monoclinic KSeO2F (space group Pc, #7) / r²SCANh / calculated minimum direct band gap: 3.98 eV / ρ: 3.23 g/cm^3
cubic NaTl2ScF6 (space group Fm-3m, #225) / hybrid DFT (HSE06) / calculated band gap E_g: 5.68 eV
RbBaAs (space group P63/mmc) / a calculation of effective masses (r²SCAN on HSE06+D3's structure, without spin-orbit coupling) / ⟨m_h*⟩: 0.26 m_0 / electron effective mass for density of states calculations: 0.52 m_0 / lightest principal electron mass: 0.24 m_0 / maximum directional electron effective mass: 0.40 m_0 / CB to CB+1 separation ΔE at the CBM k-point: 0.41 eV / hole DOS mass: 0.29 m_0
NOClF4 (space group I4/m) / r²SCAN+D4 / ρ: 2.41 g/cm^3 / energy relative to competing phases: 5 meV per atom
orthorhombic NiSi4P3 (space group Pmm2, #25) / PBEsol, Reuss's bound at 300 K / Reuss-averaged bulk modulus at 300 K (PBEsol): 104.4 GPa
CaAg4Zn8 (space group I4/mmm) / a learned potential, at 300 K with vibrations, on a structure that the potential relaxed and DFT didn't / MLIP atomic volume at 300 K with phonon contributions: 16.68 Å³ per atom
orthorhombic BiCdO2(IO3) (space group Aem2, #39) / r²SCAN+D4 / ρ: 6.25 g/cm^3 / energy relative to competing phases: 206 meV per atom / density of states at the Fermi level: 0.11 per eV per atom
BaMg2Sb2 (space group P-3m1), element: Sb / r²SCAN+rVV10, harmonic / 1D u_rms(Sb) at 298 K (r2SCAN+rVV10): 0.096 Å